First-principles data

- PdAl [P213, cubic], 0.2 at.% excess Pd: RPBE + dilute-defect thermodynamics (remark: the same calculation in r2SCAN missed its lab check on diffusion in compounds) effective activation energy at 300 °C of diffusion by the Pd interstitial, formation plus migration 3.00 eV